Computed values

AtBa2NaO6 [#225]; mTASK; average electron effective mass: 0.67 m₀
Bi2S2Sb2Se3Te [#8]; rev-vdW-DF2; average electron effective mass: 0.23 m₀
AsSe2 [#12]; rVV10 (remark: doubtful); average electron effective mass: 0.17 m₀
Cs2NiCl5 [I4mm]; r²SCAN; average electron effective mass: 2.92 m₀